First-principles data

## o-hafnia in Pca2₁, no. 29, substitutional N on the O site paired with substitutional N on the O site (N(O)–N(O)), charge +3, spin 1/2, on the O site with 3 Hf at a mean 2.10 Å and the O site with 4 Hf at a mean 2.18 Å, about C1 symmetry, nucleus: O with 3 Hf at 2.04 to 2.16 Å, 2.62 Å from the atom with the most spin
HSE06 results
remark: the electron may be partly the host's own
isotropic hyperfine parameter a for ¹⁷O: -9.63 MHz
anisotropic part b of the ¹⁷O hyperfine interaction (A∥ = a_iso + 2b): -3.98 MHz
e²qQ/h for ¹⁷O: 1.08 MHz
η_EFG: 0.74
integrated spin magnetization in the atom's Voronoi volume: 0.023 electrons
Ns↑ − Ns↓ in the atom's PAW sphere: 0.001 electrons